According to PET-MAD-S 1.6 (machine-learned potential), tetragonal AgCuN<sub>2</sub>Ti<sub>4</sub>Zr<sub>2</sub> [I4/mmm, tetragonal] has a formation energy from the elements of -0.83 eV atom⁻¹.
At the LDA level, trigonal AsIn<sub>6</sub>P<sub>3</sub>Sb<sub>2</sub> [P3m1, trigonal] shows a formation energy from the elements of -0.14 eV atom⁻¹.
According to MACE-MPA-0 (machine-learned potential), La2Fe3MoC4 [C222] has a formation energy from the elements of -0.13 eV atom⁻¹.
At the PET-OMat-S (machine-learned potential) level, rhombohedral Te<sub>4</sub>Ti<sub>3</sub> [R-3m, rhombohedral] (remark: doubtful: it includes the strain energy of another functional's geometry) shows a formation energy from the elements of -0.52 eV atom⁻¹.
At the PBEsol+D3(BJ) level, tetragonal BeCs<sub>2</sub>O<sub>2</sub> [I4/mmm, tetragonal] shows a formation energy from the elements of -1.77 eV atom⁻¹.
According to HSE06, SrLa2Hg3 [P4/mmm] has a formation energy from the elements of -0.59 eV atom⁻¹.
According to r²SCAN, trigonal Al<sub>9</sub>NbTi<sub>2</sub> [P-3m1, trigonal] has a formation energy from the elements of -0.38 eV atom⁻¹.
At the rSCAN level, orthorhombic AlTi [Pnma, orthorhombic] (remark: doubtful: it includes the strain energy of another functional's geometry) shows a formation energy from the elements of -0.43 eV atom⁻¹. In the lab, AlTi (L10 (γ), P4/mmm) shows a formation enthalpy of -75.3 kJ/mol, or -0.39 eV/atom (298 K).
According to vdW-DF-C09, monoclinic Lu<sub>2</sub>O<sub>7</sub>Si<sub>2</sub> [C2/m, monoclinic] (remark: doubtful: it includes the strain energy of another functional's geometry) has a formation energy from the elements of -3.33 eV atom⁻¹.
According to GAM, Pb3SnSe4 [C2/m] has a formation energy from the elements of -0.42 eV atom⁻¹.
According to SOGGA, Rb4AuICl2 [P2/m] (remark: doubtful: it includes the strain energy of another functional's geometry) has a formation energy from the elements of -1.33 eV atom⁻¹.
At the r²SCAN level, cubic Cu<sub>4</sub>LiNb [F-43m, cubic] shows a formation energy from the elements of 0.14 eV atom⁻¹.
According to OFR2, tetragonal ordered Hf<sub>0.75</sub>Zr<sub>0.25</sub>H<sub>2</sub> [I4/mmm, tetragonal] has a formation energy from the elements of -0.57 eV atom⁻¹.
According to HSE06+D3(BJ), tetragonal ordered V<sub>2</sub>Te<sub>0.75</sub>Se<sub>0.25</sub> [I4mm, tetragonal] has a formation energy from the elements of -0.30 eV atom⁻¹.
At the SCAN level, tetragonal CaRuSi<sub>2</sub> [P4/mmm, tetragonal] shows a formation energy from the elements of -0.43 eV atom⁻¹.
According to r2SCAN+D3(BJ), rhombohedral In<sub>2</sub>N<sub>2</sub>Zr [R-3m, rhombohedral] has a formation energy from the elements of -0.72 eV atom⁻¹.
According to PBEsol, hexagonal Ba<sub>3</sub>NP [P6<sub>3</sub>/mmc, hexagonal] has a formation energy from the elements of -0.80 eV atom⁻¹.
At the vdW-DF-C09 level, AgGaGeSe4 [I-4] shows a formation energy from the elements of -0.33 eV atom⁻¹.
According to SCAN, TaTi2W3 [P4/mmm] has a formation energy from the elements of 0.05 eV atom⁻¹.
According to PET-OMAD-S (machine-learned potential), orthorhombic Si<sub>6</sub>V<sub>2</sub>W [C222, orthorhombic] has a formation energy from the elements of -0.54 eV atom⁻¹.
According to PBEsol, Ta2MoCu6Al3 [Cmmm] has a formation energy from the elements of -0.10 eV atom⁻¹.
According to PET-OMAD-S (machine-learned potential), tetragonal CdPdY<sub>2</sub> [P4/mmm, tetragonal] has a formation energy from the elements of -0.63 eV atom⁻¹.
At the r²SCAN level, monoclinic BiO<sub>6</sub>Pb<sub>2</sub>Y [C2/m, monoclinic] shows a formation energy from the elements of -1.80 eV atom⁻¹.
At the PET-OMat-S (machine-learned potential) level, trigonal MoN<sub>5</sub>Ta<sub>2</sub>W<sub>2</sub> [P3m1, trigonal] shows a formation energy from the elements of -0.63 eV atom⁻¹.
At the r2SCAN+D3(BJ)-ATM level, tetragonal HI<sub>2</sub>Rb [I4/mcm, tetragonal] shows a formation energy from the elements of -1.07 eV atom⁻¹.
At the HSE06 level, tetragonal CuInNi<sub>2</sub> [P4/mmm, tetragonal] (remark: doubtful: it includes the strain energy of another functional's geometry) shows a formation energy from the elements of -0.08 eV atom⁻¹.
At the SG4 level, monoclinic GaIn<sub>2</sub> [C2/m, monoclinic] shows a formation energy from the elements of 0.02 eV atom⁻¹.
At the HSE06 level, LaLuS2 [P4/mmm] shows a formation energy from the elements of -2.08 eV atom⁻¹.
According to SevenNet-0 (machine-learned potential), trigonal GeInSbTe<sub>3</sub> [P3m1, trigonal] has a formation energy from the elements of -0.17 eV atom⁻¹.
At the HSE06 level, hexagonal MoSe<sub>2</sub>Te<sub>2</sub>W [P-6m2, hexagonal] (remark: doubtful: it includes the strain energy of another functional's geometry) shows a formation energy from the elements of -0.41 eV atom⁻¹.
According to PET-OMat-S (machine-learned potential), ScZrAl [I4mm] has a formation energy from the elements of -0.30 eV atom⁻¹.
At the HSE06 level, tetragonal Au<sub>3</sub>Ti [I4/mmm, tetragonal] shows a formation energy from the elements of -0.25 eV atom⁻¹.